{"compound": "Ca2PdAu3Ga4 intermetallic", "space_group": "#21", "system": "Ag(Au) defect (4-fold site), 1/9 substitution", "method": "r2SCAN meta-GGA", "near-Fermi-level density of states (DOS, window half-width ≈ 0.4 eV) [states/eV per atom]": 0.396}
{"compound": "Ta2NbRu2Cu intermetallic", "system": "film with its surfaces parallel to the (110) planes, approximately 8 Å thick, with Co on the outermost Ru sites", "method": "DFT (PBEsol)", "average nearest-neighbor distance [Å]": 2.503, "thickness between the outermost atoms [Å]": 6.680, "nearest-neighbor distance between a substituted site and the rest of the film [Å]": 2.360}
{"compound": "CdHg5Se2Te4", "space_group": "Cm", "system": "neutral Se interstitial, 36-atom cell, from the pure elements", "method": "DFT-LDA", "remark": "doubtful: it includes the strain energy of another functional's geometry", "formation energy E_f [eV]": 1.14}
{"compound": "lead thallium osmium oxide PbTl2OsO6", "space_group": "#148", "system": "Zr(Tl) defect, 1/6 substitution", "method": "WC", "remark": "doubtful: the moment doesn't fit the electron count, so bands are partly filled on this k-mesh", "computed E_gap (HOMO-LUMO) [eV]": 0.000}
{"compound": "beryllium nitride", "system": "film with its surfaces parallel to the (10-10) planes, approximately 7 Å thick, with Mg on the outermost Be sites", "method": "r2SCAN meta-GGA", "computed E_g^dir [eV]": 1.287}
{"compound": "tin silicide SnSi4", "space_group": "#8", "method": "r2SCAN meta-GGA", "a [Å]": 6.924, "b-axis length [Å]": 20.09, "lattice constant c [Å]": 3.998}
{"compound": "calcium aluminum silicide Ca3Al2Si2", "space_group": "#71", "system": "(100) surface, 10.2 Å slab", "method": "BLYP", "electron work function [eV]": 3.04}
{"compound": "W2S3Se", "space_group": "#11", "system": "ultrathin sheet, 2 monolayers", "method": "HSEsol", "ionization energy [eV]": 5.40}
{"compound": "vanadium iridium telluride V2IrTe6", "space_group": "#12", "system": "(110) surface, 7.7 Å slab", "method": "r2SCAN meta-GGA", "surface energy γ [J/m²]": 0.77}
{"compound": "Sr3Mg2In9", "space_group": "C2/m", "system": "neutral B interstitial, 28-atom cell", "method": "v2-sregTM", "near-Fermi-level density of states (DOS, window half-width ≈ 0.4 eV) [states/eV per atom]": 0.359}
{"compound": "MgO8Cl2", "space_group": "P21/c", "method": "DFT (PBEsol)", "computed largest eigenvalue gap in the neighborhood of the Fermi level [eV]": 5.565, "computed E_gap (HOMO-LUMO) [eV]": 5.565}
{"compound": "ScPd9Ag2", "space_group": "P4/mmm", "system": "neutral Ag vacancy, 24-atom cell, from the pure elements", "method": "HSE06 hybrid DFT", "remark": "doubtful: it includes the strain energy of another functional's geometry", "formation energy E_f [eV]": 1.55}
{"compound": "RhCo3 intermetallic", "space_group": "#123", "system": "(110) surface, 5.4 Å slab", "method": "DFT (PBEsol)", "average nearest-neighbor distance [Å]": 2.415, "geometric slab thickness excluding atomic radii [Å]": 3.757, "shortest interatomic distance d_min [Å]": 2.344}
{"compound": "La2FeCoCGe2", "space_group": "Cm", "system": "(010) surface, 6.0 Å film", "method": "DFT (PBEsol)", "average nearest-neighbor distance [Å]": 2.146, "geometric slab thickness excluding atomic radii [Å]": 4.236, "shortest interatomic distance d_min [Å]": 1.706}
{"compound": "CdZnSeTe", "space_group": "#160", "method": "N12", "computed E_gap (HOMO-LUMO) [eV]": 0.043}
{"compound": "Ga4NP2As", "space_group": "#25", "method": "HSE06 hybrid DFT", "computed largest eigenvalue gap in the neighborhood of the Fermi level [eV]": 0.992, "computed E_gap (HOMO-LUMO) [eV]": 0.992}